Computed values

crystal & symmetry & case & method & remark & result \\
\hline
Hf$_5$Cr & P4/mmm, no. 123 & - & r2SCAN & without LO-TO splitting & highest phonon wavenumber at q = 0 (without LO–TO splitting) 187 cm⁻¹ \\
Ba$_2$TiPtO$_6$ & Fm$\bar{3}$m, no. 225 & on the lattice of Ba2ZrPtO6 & PBEsol & - & calculated lowest direct band-gap energy E$_{dir}$ 0.761 eV \\